Computed values

Compound & Symmetry & Case & Functional & Remark & ΔE$_f$ [eV/atom] & experiment \\
\hline
TlGaTeS & R3m & - & PBE+D3(BJ) & - & -0.2 & - \\
Bi3SbTe6 & Cm & - & PBE+D3(BJ) & - & -0.2 & - \\
Zr$_2$TiSnS$_5$Se$_3$ & - & ultrathin sheet & PBE+SOC & doubtful: it includes the strain energy of another functional's geometry & -1.1 & - \\
corundum-type Ga$_2$O$_3$ & - & - & DFT-PBE & - & -1.8 & Ga2O3 (C2/m): formation enthalpy = -1080 kJ/mol (298 K) \\
Ba$_2$Sr$_2$Zr$_2$SnPbO$_{12}$ & P$\bar{4}$m2 & - & MACE-MPA-0 (machine-learned potential) & - & -2.7 & - \\
Al6AsP2Sb3 & Cm & - & DFT-PBE & doubtful: it includes the strain energy of another functional's geometry & -0.3 & - \\
BaSrSi12 & Amm2 & - & DFT-PBE & doubtful: it includes the strain energy of another functional's geometry & -0.1 & - \\
TaNbP2 & Pc & - & PET-OMAD-S (machine-learned potential) & - & -1.1 & - \\
Ti$_{12}$AlIn$_3$N$_4$ & Im$\bar{3}$m & - & optB88-vdW & doubtful: it includes the strain energy of another functional's geometry & -1.0 & - \\
Sc2AsPO8 & I-4m2 & - & SevenNet-l3i5 (machine-learned potential) & - & -2.6 & - \\
InGa3As2Sb2 & Cm & - & DFT-PBEsol & - & -0.2 & - \\
TiPtSi$_2$ & Pmn2$_1$ & - & PET-OMAD-S (machine-learned potential) & - & -0.6 & - \\